First-principles data

amorphous zirconium lanthanum hafnium oxynitride (Zr₀.₄La₀.₃₁Hf₀.₂₉O₁.₆₈₄N₀.₁₀₇) / r2SCAN+rVV10 (remark: a learned potential made the glass) / volumetric mass density: 6.685 g/cm³ / Young's modulus: 115.753 GPa / average cation coordination number: 6.386 / mean bond length: 2.245 angstrom / E_form: -3.588 eV atom⁻¹
amorphous Zn64Al31In5 oxide / r2SCAN+rVV10 (remark: a learned potential made the glass) / density d: 4.69 g/cm³
amorphous W₀.₆₃B₀.₃₇ / r2SCAN meta-GGA (remark: a learned potential made the glass) / density d: 16.0 g/cm³
amorphous Hf46Zr29Ba25 oxide / r2SCAN+rVV10 (remark: a learned potential made the glass) / density d: 6.89 g/cm³
amorphous Te₀.₄₅Se₀.₂₄Ge₀.₂₂Sb₀.₀₉ / r2SCAN+rVV10 (remark: a learned potential made the glass) / density d: 5.20 g/cm³
amorphous magnesium silicon oxynitride (Mg₀.₅₄Si₀.₄₆O₀.₇₄₅N₀.₄₇₆) / a learned potential / volumetric mass density: 2.824 g/cm³ / atomic density: 84.651 atoms/nm³ / average cation coordination number: 4.423
amorphous indium gallium zinc oxide (Ga/(In+Ga+Zn) = 0.32, Zn/(In+Ga+Zn) = 0.08) / r2SCAN+rVV10 (remark: a learned potential made the glass) / volumetric mass density: 6.274 g/cm³ / Young's modulus: 103.746 GPa / average cation coordination number: 5.140 / mean bond length: 2.069 angstrom / E_form: -1.834 eV atom⁻¹
amorphous Se₀.₅₂As₀.₃₅Ge₀.₁₃ / r2SCAN+rVV10 (remark: a learned potential made the glass) / volumetric mass density: 4.343 g/cm³ / Young's modulus: 16.199 GPa / average atomic coordination: 2.607 / mean bond length: 2.422 angstrom / E_form: -0.076 eV atom⁻¹